First-principles data

1. Ba2Bi2NiTe2O12 in R-3: DFT (PBEsol) net spin moment 0.11 μ_B/atom
2. (001) TiMnSb surface in P4/nmm, slab thickness = 12.1 Å: r2SCAN meta-GGA γ_surf 0.62 J m⁻²
3. VSnPtSe6 in Cm, 2D slab, 2 monolayers: HSE06+D3(BJ) largest single-site spin moment (m_max) 1.441 μB
4. MnPd5S in P4/mmm, vanadium on the manganese site, on 1 of 4 sublattice sites: BLYP (remark: doubtful: it includes the strain energy of another functional's geometry) substitution energy E_sub 0.32 eV
5. HfSn3S7Se in Cm, arsenic on the sulfur site (As_S) (site 5 of 7), on 1 of 14 sublattice sites: r2SCAN+D3(BJ) a-axis length 24.45 Å, lattice constant b 3.678 Å, unit-cell parameter c 6.474 Å, average distance from the impurity site to the 3 nearest atoms 2.737 Å, volumetric strain based on volume per atom -0.086 %
6. A15 Nb3Pt in Pm-3n, Zn substituting for Pt, 1 in 8: SevenNet-l3i5 (machine-learned potential) substitution energy E_sub 1.54 eV
7. Pd8Te in I4/mmm: r2SCAN meta-GGA formation energy from the elements -0.14 eV/atom
8. ordered CsFe2Sb1.5P0.5 in Amm2: HISS calculated VBM–CBM gap 0.00 eV
9. Pt3Ni5GeSi3 in Pm, neutral platinum vacancy (V_Pt) (10-fold site), 24 atoms per supercell: r2SCAN meta-GGA density of states within about 0.4 eV of the Fermi energy 0.254 states/eV per atom
10. NaTaN2 in I-42d, (110) surface, 15.0 Å film: HISS (remark: doubtful: it includes the strain energy of another functional's geometry) γ_surf 2.07 J m⁻²
11. Ga4Al3As7 in C2, neutral aluminum vacancy (V_Al) (site 1 of 2), pure-element reservoirs, 28-atom supercell: DFT-LDA (remark: doubtful: it includes the strain energy of another functional's geometry) energy of formation 4.04 eV
12. (11-20) FeCo7 surface in P-6m2, slab thickness = 6.1 Å: DFT (PBEsol) density of states within about 0.2 eV of the Fermi energy 0.983 states/eV per atom, spin polarisation near the Fermi level -64.58 %, largest single-site spin moment (m_max) 2.905 μB